Computed values

Within PBEsol on HSE06 geometries, Ag on Si's site in zinc-blende SiGe [F-43m] (an ordered alloy, charge +1, spin 1, about Cs symmetry, nucleus: Ge with 3 Si at 2.37 to 2.40 Å and 1 Ag at 2.53 Å, 4.16 Å from the atom with the most spin, mean of 2 alike) is found to have a net spin on the atom (in its Voronoi cell) of 0.177 electrons.

Within HSE06, Mn substituting for Ga paired with P substituting for N in wurtzite gallium nitride [P63mc] (charge +1, spin 3/2, about Cs symmetry, nucleus: P with 1 Mn at 2.21 Å and 3 Ga at 2.25 to 2.26 Å, part of the defect, 2.21 Å from the atom with the most spin) (remark: the isotropic part lacks core polarization) is found to have a principal ³¹P hyperfine value (smallest in size) of -27.4 MHz, a principal ³¹P hyperfine value (middle in size) of -32.5 MHz and a principal ³¹P hyperfine value (largest in size) of -102 MHz.

gaseous Cr(CO)5 (name: pentacarbonylchromium) was studied in binary-encounter-Bethe (BEB) theory on G0W0 levels//ωB97X-D3(BJ) (remark: not checked against measurements), where its electron-impact ionization rate coefficient (Maxwellian electrons, kT = 2 eV) equals 6.3e-16 m³/s, its electron-impact ionization rate coefficient (Maxwellian electrons, kT = 3 eV) equals 3.8e-15 m³/s, its electron-impact ionization rate coefficient (Maxwellian electrons, kT = 5 eV) equals 2.2e-14 m³/s and its electron-impact ionization rate coefficient (Maxwellian electrons, kT = 10 eV) equals 1.1e-13 m³/s.

the [Ru(SO4)2(OH)(H2O)3]²⁻ anion in water (octahedral, doublet, ligand bound by 2 sulfuryl O; ligand, in any protonation state: sulfate) was studied in ωB97M-V/SMD//B3LYP-D4 with 12 explicit outer waters, where its total intrinsic atomic orbital charge on the outer waters equals -0.38 e.

Within HSE06, an O vacancy with added H and OH near the interface of SiO2 on the polar faces of 4H-SiC (0.9 Å into the amorphous SiO2 from interface 1, the Si face, (0001), of 4H-SiC against SiO2) (remark: one site in one model; a lower structure may be missing; this method missed its lab check) is found to have a transition level above valence band of 4H-SiC (+2/+1) of 1.01 eV and a transition level above valence band of 4H-SiC (+1/0) of 2.13 eV.

Within PBEsol ΔSCF on r2SCAN+rVV10 geometries, a W atom (bonded to 6 Cl, and to O of the surface) of intact adsorbed WCl6 on amorphous HfO2 with 6.7 OH per nm² (coverage 0.84 per nm²) (remark: its lab check passed, but had no case like this; one small patch, and a learned potential made the glass; its calibration, in a metal, may not carry over; at best metastable, as a reacted form is lower; a bond of the surface opens; less sure, as electrons probably drifted into a level that the hole pulls down; less sure for a transition metal in a compound) is found to have a core-level W 4f7/2 binding energy (from the vacuum level of the adsorbate-free surface, calibrated to one measured line) of 39.53 eV.

Within r2SCAN, He at an interstitial site in palladium [Fm-3m] (a further low-energy defect structure, 3 Pd adjacent to the He atom, which lies 1.42 Å from the closest ideal Pd site) (remark: run without spin, though r2SCAN would give the crystal moments) is found to have a shortest He-Pd distance of 1.78 Å.

SiH3CH3* splitting into CH3* and SiH3* on the (112) facet of tetragonal WSi2, Si-terminated, with 8.0 Cl per nm² preadsorbed (supercell area of 1.24 nm²) was studied in rev-vdW-DF2 (remark: this method missed its lab check on clean surfaces' barriers; the layer has a lower arrangement that the search missed; the surface itself rearranges; counts from the reactant's rearranged layer; the top may be too high, as its layer is in a higher form than the reactant's; may include a further rebuilding of the surface; only an estimate, as no saddle converged), where its energy of the transition state relative to the gas-phase reactant equals 2.78 eV and its energy of the transition state less that on the clean surface, both relative to the gas equals 1.89 eV.